Task: estimate the r²SCAN+rVV10 result for the reaction As-Se + NH3 → As-NH2 + H-Se of one molecule with one As-Se bond in a-As2Se3 (at one 2.5 Å bond picked as typical, with the attacked As bonded to 3 Se, and the leaving Se to 2 As at an angle of 88° to the bond, with the molecule beside it, before it reacts) (remark: a learned potential made the glass).
Answer: As···Se separation of the attacked centre and the leaving atom 2.40 Å, d(As–N) between the attacked atom and the N from the molecule 2.05 Å, separation between the incoming molecule's N and the transferred H 1.03 Å and distance between the leaving-group selenium and the transferring hydrogen 3.30 Å